formula	case	theory	shortest Co-Ru distance from the solute [Å]	shortest Co-Al distance from the solute [Å]	Bader charge of the Co solute [e]	Hirshfeld magnetic moment of the Co solute [μB]	Voronoi volume of the Co solute [Å³]
Co substituting for Al at the Σ3 (111)[1-10] symmetric tilt grain boundary in RuAl with the CsCl structure	most energetically favourable site, 1 impurity atom per 0.62 nm²	DFT (r2SCAN)	2.51	3.04	0.31	2.09	14.1